{"compound": "cubic CoSi (cobalt monosilicide)", "space_group": "P2_13", "system": "random substitution of silicon by carbon, Si-site fraction 24%, overall site fraction 12.0/100", "method": "DFT-PBEsol", "remark": "many defects may have changed form on relaxing; not fully relaxed", "closest C···C contact [angstrom]": 2.46, "smallest separation between any carbon atom and its nearest silicon neighbour [angstrom]": 1.96, "smallest separation between any carbon atom and its nearest cobalt neighbour [angstrom]": 1.80, "closest Si···Si contact [angstrom]": 2.53, "smallest separation between any silicon atom and its nearest cobalt neighbour [angstrom]": 2.14, "closest Co···Co contact [angstrom]": 2.33}